Simulation summary

## Ni(111) slab with adsorbed atomic I
detailed balance with unit sticking on RPBE//rev-vdW-DF2 results
remark: the same calculation in rev-vdW-DF2 missed its lab check on binding energies
log10 k_des(200 °C) in s⁻¹: -12.0
log10 k_des(300 °C) in s⁻¹: -7.5
log10 k_des(400 °C) in s⁻¹: -4.3

## atomic Cl adsorbed on Al/Ir-terminated IrAl(110)
detailed balance with unit sticking on rev-vdW-DF2 results
remark: this method missed its lab check on binding energies
log10 k_des(200 °C) in s⁻¹: -20.7
log10 k_des(300 °C) in s⁻¹: -14.7
log10 k_des(400 °C) in s⁻¹: -10.4

## CH3C(CH3)O adsorbed on the Ir (111) facet
detailed balance with unit sticking on r2SCAN+rVV10//rev-vdW-DF2 results
remark: the same calculation in rev-vdW-DF2 missed its lab check on binding energies
log10 k_des(200 °C) in s⁻¹: 7.7
log10 k_des(300 °C) in s⁻¹: 9.6
log10 k_des(400 °C) in s⁻¹: 10.9

## single adsorbed Cl atom on Si-terminated IrSi(011), cell axes ordered b < a < c
detailed balance with unit sticking on r2SCAN+rVV10//rev-vdW-DF2 results
remark: the same calculation in rev-vdW-DF2 missed its lab check on binding energies
log10 k_des(200 °C) in s⁻¹: -25.9
log10 k_des(300 °C) in s⁻¹: -18.9
log10 k_des(400 °C) in s⁻¹: -14.0

## SiHCl3 adsorbed on the Cu (111) facet
detailed balance with unit sticking on rev-vdW-DF2 results
remark: this method missed its lab check on binding energies
log10 k_des(200 °C) in s⁻¹: 12.6
log10 k_des(300 °C) in s⁻¹: 13.0
log10 k_des(400 °C) in s⁻¹: 13.3

## CH3C(CH3)O adsorbed on the Rh (111) facet
detailed balance with unit sticking on r2SCAN+rVV10//rev-vdW-DF2 results
remark: the same calculation in rev-vdW-DF2 missed its lab check on binding energies; the slab's lower magnetic state isn't used
log10 k_des(200 °C) in s⁻¹: 5.9
log10 k_des(300 °C) in s⁻¹: 8.1
log10 k_des(400 °C) in s⁻¹: 9.6

## H2O adsorbed on Al/Ni-terminated NiAl(110)
detailed balance with unit sticking on rev-vdW-DF2 results
remark: this method missed its lab check on binding energies
log10 k_des(200 °C) in s⁻¹: 10.0
log10 k_des(300 °C) in s⁻¹: 10.8
log10 k_des(400 °C) in s⁻¹: 11.3

## SiCl3F adsorbate on CoSi2(111), Si-terminated
detailed balance with unit sticking on rev-vdW-DF2 results
remark: this method missed its lab check on binding energies
log10 k_des(200 °C) in s⁻¹: 12.6
log10 k_des(300 °C) in s⁻¹: 13.1
log10 k_des(400 °C) in s⁻¹: 13.4

## BHF2 adsorbed on the Mo (321) facet
detailed balance with unit sticking on RPBE//rev-vdW-DF2 results
remark: the same calculation in rev-vdW-DF2 missed its lab check on binding energies
log10 k_des(200 °C) in s⁻¹: 11.2
log10 k_des(300 °C) in s⁻¹: 12.1
log10 k_des(400 °C) in s⁻¹: 12.7

## CH3* on the N-terminated ε-TaN(10-11) surface
detailed balance with unit sticking on optB88-vdW//rev-vdW-DF2 results
remark: the same calculation in rev-vdW-DF2 missed its lab check on binding energies
log10 k_des(200 °C) in s⁻¹: -12.6
log10 k_des(300 °C) in s⁻¹: -7.7
log10 k_des(400 °C) in s⁻¹: -4.2

## SiH4* on the Ni-terminated δ-Ni2Si(100) surface (axes b < a < c)
detailed balance with unit sticking on rev-vdW-DF2 results
remark: this method missed its lab check on binding energies
log10 k_des(200 °C) in s⁻¹: -2.0
log10 k_des(300 °C) in s⁻¹: 1.0
log10 k_des(400 °C) in s⁻¹: 3.2

## Si3H8 adsorbed on the Ni/Si-terminated NiSi(111) surface
detailed balance with unit sticking on optB88-vdW//rev-vdW-DF2 results
remark: the same calculation in rev-vdW-DF2 missed its lab check on binding energies; some starts fell apart, so it may be short-lived
log10 k_des(200 °C) in s⁻¹: 9.8
log10 k_des(300 °C) in s⁻¹: 10.9
log10 k_des(400 °C) in s⁻¹: 11.7

## cyclo-[CH(SiH3)CHCHCHCH] on Si-terminated NiSi2(111)
detailed balance with unit sticking on optB88-vdW//rev-vdW-DF2 results
remark: the same calculation in rev-vdW-DF2 missed its lab check on binding energies
log10 k_des(200 °C) in s⁻¹: 4.4
log10 k_des(300 °C) in s⁻¹: 6.8
log10 k_des(400 °C) in s⁻¹: 8.4

## ZrI3 adsorbed on Si-terminated ZrSi2(021) (axes c < a < b)
detailed balance with unit sticking on RPBE//rev-vdW-DF2 results
remark: the same calculation in rev-vdW-DF2 missed its lab check on binding energies
log10 k_des(200 °C) in s⁻¹: -5.5
log10 k_des(300 °C) in s⁻¹: -1.4
log10 k_des(400 °C) in s⁻¹: 1.4

## Al(CH3)2Cp adsorbed on Al-terminated Al3Ta(110)
detailed balance with unit sticking on optB88-vdW//rev-vdW-DF2 results
remark: the same calculation in rev-vdW-DF2 missed its lab check on binding energies; some starts fell apart, so it may be short-lived
log10 k_des(200 °C) in s⁻¹: 4.3
log10 k_des(300 °C) in s⁻¹: 6.9
log10 k_des(400 °C) in s⁻¹: 8.7

## AlH(N(CH3)2)2 adsorbed on Al-terminated θ-CuAl2(001)
detailed balance with unit sticking on r2SCAN+rVV10//rev-vdW-DF2 results
remark: the same calculation in rev-vdW-DF2 missed its lab check on binding energies
log10 k_des(200 °C) in s⁻¹: -10.7
log10 k_des(300 °C) in s⁻¹: -5.4
log10 k_des(400 °C) in s⁻¹: -1.7